Fe5Al2 (space group R-3m, #166) / HSEsol / electronic density of states near the Fermi level (within about 0.2 eV) 0.357 states/eV per atom / spin polarization near the Fermi level -33.40 % / largest local magnetic moment (spin contribution) 2.895 μB
RhPd4Ni4 (space group I4/mmm), (110) surface, 11.2 Å film / r²SCAN / electronic density of states near the Fermi level (within about 0.2 eV) 1.004 states/eV per atom / largest local magnetic moment (spin contribution) 1.090 μB
Ti2Sn, film, in (10-10) orientation,, roughly 8 Å in thickness, outermost Sn sites occupied by Ga / r²SCAN / electronic density of states near the Fermi level (within about 0.2 eV) 0.779 states/eV per atom / spin polarization near the Fermi level 18.18 % / largest local magnetic moment (spin contribution) 0.654 μB
Mo4GaGeC2 (space group P-6m2), (11-20) surface, 6.2 Å film / HSE06 / electronic density of states near the Fermi level (within about 0.2 eV) 0.481 states/eV per atom
MnCo (space group Pmma) / LDA / electronic density of states near the Fermi level (within about 0.2 eV) 0.975 states/eV per atom / mean carrier speed at the Fermi energy 2.808 10⁵ m/s
Hf5TaFe4 (space group P4/mmm) / r²SCAN / electronic density of states near the Fermi level (within about 0.2 eV) 0.421 states/eV per atom / Voigt–Reuss–Hill shear modulus 91.99 GPa / VRH Young's modulus 234.2 GPa / elastic stiffness c11 340.6 GPa / elastic stiffness c12 81.61 GPa / elastic stiffness c13 106.8 GPa
NbVC(010) surface (space group C2/m, #12), thickness t = 9.0 Å / HISS / electronic density of states near the Fermi level (within about 0.2 eV) 0.410 states/eV per atom
ordered Ta0.2Nb0.8Mn(101) surface (space group P4/mmm, #123), thickness t = 11.9 Å / PBEsol / electronic density of states near the Fermi level (within about 0.2 eV) 0.846 states/eV per atom